First-principles data

According to one-shot HSE06 on r²SCAN+rVV10 orbitals and geometries, a free-standing (011) slab of antipolar orthorhombic (Pbca) HfO2 with 5 cation layers (indexed on a 10.0 × 5.2 × 5.0 Å cell, bare) (remark: not checked against measurements) has a parent bulk phase energy with the monoclinic (P21/c) bulk set to zero of 56.9 meV per cation.
At the PBEsol on r²SCAN+rVV10 geometries level, a free-standing (111) film of 5 cation layers cut from polar orthorhombic (Pca21) Hf0.5Zr0.5O2 (polar axis c, Hf and Zr in alternate planes, with 2 × (O replaced by 2 F) on each face per 45 Å² cell) (remark: not checked against measurements) shows a parent bulk phase energy with the monoclinic (P21/c) bulk set to zero of 55.2 meV per cation and a vacuum level offset ΔE_vac (positive polar face minus negative polar face) of -2.88 eV.
At the one-shot HSE06 on r²SCAN+rVV10 orbitals and geometries level, a free-standing (201) slab of antipolar orthorhombic (Pbca) ZrO2 with 5 cation layers (indexed on a 10.1 × 5.3 × 5.1 Å cell, bare) (remark: not checked against measurements) shows a parent bulk phase energy with the monoclinic (P21/c) bulk set to zero of 54.5 meV per cation.